Calculated properties

amorphous Hf2Si2O5N2 network, one N2 molecule, at one cell's bottleneck, in a ring of 2 Hf, 4 Si, 2 N and 4 O atoms, centred 1.79 Å from the nearest atom of the undisturbed glass, closest contact N to O 2.28 Å, at the transition state
functional: r²SCAN+rVV10
remark: a learned potential made the glass; for the intact gas, which may also react with the glass
harmonic wavenumber of the guest with the glass held still (highest mode): 2270 cm-1
harmonic wavenumber of the guest with the glass held still (2nd highest mode): 390 cm-1
harmonic wavenumber of the guest with the glass held still (3rd highest mode): 380 cm-1
harmonic wavenumber of the guest with the glass held still (4th highest mode): 340 cm-1
harmonic wavenumber of the guest with the glass held still (5th highest mode): 230 cm-1

amorphous GeSe network, one H2O molecule, static, min.-energy site, 1 cell, d(center–nearest atom) = 2.83 Å in pristine glass, min. contact d(H···Se) = 2.36 Å
functional: r²SCAN+rVV10
remark: a learned potential made the glass
harmonic wavenumber of the guest with the glass held still (highest mode): 3750 cm-1
harmonic wavenumber of the guest with the glass held still (2nd highest mode): 3460 cm-1
harmonic wavenumber of the guest with the glass held still (3rd highest mode): 1570 cm-1
harmonic wavenumber of the guest with the glass held still (4th highest mode): 540 cm-1
harmonic wavenumber of the guest with the glass held still (5th highest mode): 390 cm-1
harmonic wavenumber of the guest with the glass held still (6th highest mode): 300 cm-1

x = 1.5 composition of a-SiOₓ modeled by Si44O66, one NH3 molecule, at one cell's bottleneck, in a ring of 10 Si and 4 O atoms, centred 1.7 Å from the nearest atom of the undisturbed glass, closest contact H to O 1.98 Å, at the transition state
functional: r²SCAN+rVV10
remark: the glass is a bond-switching model; for the intact gas, which may also react with the glass; a lower path may be missing
harmonic wavenumber of the guest with the glass held still (7th highest mode): 830 cm-1
harmonic wavenumber of the guest with the glass held still (8th highest mode): 700 cm-1
harmonic wavenumber of the guest with the glass held still (9th highest mode): 430 cm-1
harmonic wavenumber of the guest with the glass held still (10th highest mode): 320 cm-1
harmonic wavenumber of the guest with the glass held still (11th highest mode): 250 cm-1

amorphous GeSe2 network, one H2 molecule, static, min.-energy site, 1 cell, d(center–nearest atom) = 3.56 Å in pristine glass, min. contact d(H···Se) = 3.33 Å
functional: r²SCAN+rVV10
remark: a learned potential made the glass
harmonic wavenumber of the guest with the glass held still (highest mode): 4330 cm-1
harmonic wavenumber of the guest with the glass held still (2nd highest mode): 230 cm-1
harmonic wavenumber of the guest with the glass held still (3rd highest mode): 150 cm-1
harmonic wavenumber of the guest with the glass held still (4th highest mode): 140 cm-1
harmonic wavenumber of the guest with the glass held still (5th highest mode): 120 cm-1

amorphous Sc2O3 network, one Kr atom, at one cell's bottleneck, in a ring of 5 Sc and 5 O atoms, centred 1.29 Å from the nearest atom of the undisturbed glass, closest contact Kr to O 2.54 Å, at the transition state
functional: r²SCAN+rVV10
remark: a learned potential made the glass; bonds of the glass change; a lower path may be missing
harmonic wavenumber of the guest with the glass held still (highest mode): 210 cm-1
harmonic wavenumber of the guest with the glass held still (2nd highest mode): 170 cm-1

amorphous TiSi2O6, one CH4 molecule, at one cell's lowest site, centred 3.01 Å from the nearest atom of the undisturbed glass, closest contact H to O 2.42 Å, at rest
functional: r²SCAN+rVV10
remark: a learned potential made the glass
harmonic wavenumber of the guest with the glass held still (13th highest mode): 110 cm-1

Si30B8O72 glass (a borosilicate with cation ratio B:Si = 4:15), one HF molecule, at one cell's bottleneck, in a ring of 6 Si, 2 B and 8 O atoms, centred 2.03 Å from the nearest atom of the undisturbed glass, closest contact H to O 1.54 Å, at the transition state
functional: r²SCAN+rVV10
remark: the glass is a bond-switching model
harmonic wavenumber of the guest with the glass held still (highest mode): 3400 cm-1
harmonic wavenumber of the guest with the glass held still (2nd highest mode): 890 cm-1
harmonic wavenumber of the guest with the glass held still (3rd highest mode): 690 cm-1
harmonic wavenumber of the guest with the glass held still (4th highest mode): 330 cm-1
harmonic wavenumber of the guest with the glass held still (5th highest mode): 160 cm-1

amorphous Ga2O3 network, one Kr atom, at one cell's bottleneck, in a ring of 6 Ga and 6 O atoms, centred 1.16 Å from the nearest atom of the undisturbed glass, closest contact Kr to O 2.64 Å, at the transition state
functional: r²SCAN+rVV10
remark: a learned potential made the glass; bonds of the glass change; a lower path may be missing
harmonic wavenumber of the guest with the glass held still (highest mode): 200 cm-1
harmonic wavenumber of the guest with the glass held still (2nd highest mode): 150 cm-1

amorphous ZrSiO4 network, one H2O molecule, static, min.-energy site, 1 cell, d(center–nearest atom) = 2.28 Å in pristine glass, min. contact d(H···O) = 1.59 Å
functional: r²SCAN+rVV10
remark: a learned potential made the glass; bonds of the glass change; for the intact gas, which may also react with the glass
harmonic wavenumber of the guest with the glass held still (7th highest mode): 450 cm-1
harmonic wavenumber of the guest with the glass held still (8th highest mode): 290 cm-1
harmonic wavenumber of the guest with the glass held still (9th highest mode): 250 cm-1

amorphous GeO2 network, one HF molecule, TS geometry at one supercell's bottleneck, centred 1.33 Å from the nearest atom of the empty host, with a closest H–O contact of 1.31 Å
functional: r²SCAN+rVV10
remark: a learned potential made the glass; the gas reacts beyond the saddle; one of the path's saddles is unconfirmed, so the barrier may be too low
harmonic wavenumber of the guest with the glass held still (highest mode): 1980 cm-1
harmonic wavenumber of the guest with the glass held still (2nd highest mode): 1210 cm-1
harmonic wavenumber of the guest with the glass held still (3rd highest mode): 1020 cm-1
harmonic wavenumber of the guest with the glass held still (4th highest mode): 450 cm-1
harmonic wavenumber of the guest with the glass held still (5th highest mode): 250 cm-1